Simulation summary

r2SCAN+rVV10 gives Cd₃In₂Te₆ (Cm, monoclinic) a ρ of 5.78 g/cc and a cohesive energy (E_coh) of 2.68 eV per atom.
r2SCAN+rVV10 gives ThTcAl (Imm2, orthorhombic) a ρ of 9.99 g/cc, a cohesive energy (E_coh) of 5.96 eV per atom and a DOS(EF) of 0.789 per eV per atom.